First-principles data

Formula & Symmetry & Case & Functional & Longest distance from Hf to its first shell of neighbours [Å] & Mean transverse strain [%] \\
\hline
orthorhombic HfTiPd$_2$W$_2$ & Imm2, No. 44 & +2.25% uniaxial strain parallel to [010] & DFT (r2SCAN) & 3.268 & -0.604 \\